sodium trivanadate [P2$_{1}$/m, No. 11]; r²SCAN+rVV10; magnetization M: 0.00 μB per atom
Ca$_{4}$Mg$_{3}$H$_{14}$ [P-62m, No. 189]; r²SCAN; magnetization M: 0.00 μB per atom
brannerite-type zinc metavanadate [C2/m, No. 12]; r²SCAN+U; magnetization M: 0.00 μB per atom
PbZr$_{3}$O$_{4}$F$_{6}$ [Fm-3m, No. 225]; r²SCAN; magnetization M: 0.00 μB per atom
HgNiF$_{6}$ [R-3, No. 148]; r²SCAN+U; magnetization M: 0.00 μB per atom
Ga$_{4}$Sb$_{3}$As [I-42m, No. 121]; r²SCAN+rVV10; magnetization M: 0.00 μB per atom
LiBeAs [P4/nmm, No. 129]; r²SCAN+rVV10; magnetization M: 0.00 μB per atom
ScHf$_{3}$Zr$_{2}$ [P-62m, No. 189]; r²SCAN; magnetization M: 0.00 μB per atom
TiFeCo$_{2}$ [Fm-3m, No. 225]; r²SCAN; magnetization M: 1.43 μB per atom
Ba2CuUO6 [I4/m]; r²SCAN; magnetization M: 0.00 μB per atom
AgZnGaSe$_{3}$ [Cc, No. 9]; r²SCAN; magnetization M: 0.00 μB per atom
CdZn4S5 [I-4]; r²SCAN; magnetization M: 0.00 μB per atom